{"compound": "monoclinic Fe₂TeSeS₂", "space_group": "Pm", "method": "mBEEF", "energy of mixing ΔE_mix (reference states: FeSeS and FeTeS, both in space group P2/m) [meV/atom]": 18.75}